Computed values

TaNbSe5 (Cmcm) (at 3 GPa) was studied in r2SCAN, where its density of states N(E) averaged over approximately EF ± 0.4 eV equals 0.438 states/eV per atom.
monoclinic ordered PtGe0.125Si0.875 (Cm, monoclinic) (+1% biaxial strain in the (010) plane) was studied in PBE, where its density of states N(E) averaged over approximately EF ± 0.4 eV equals 0.267 states/eV per atom, its strain-induced change in total energy equals 2.260 meV atom⁻¹ and its average in-plane stress (σxx + σyy)/2 (tensile > 0) equals 2.190 GPa.
Within PBE, TaNb2C3 (P-6m2) is found to have a density of states N(E) averaged over approximately EF ± 0.4 eV of 0.424 states/eV per atom.
Within PBE, monoclinic CoCu3Al8 (C2, monoclinic) (+0.5% biaxial strain in the (001) plane) is found to have a density of states N(E) averaged over approximately EF ± 0.4 eV of 0.397 states/eV per atom.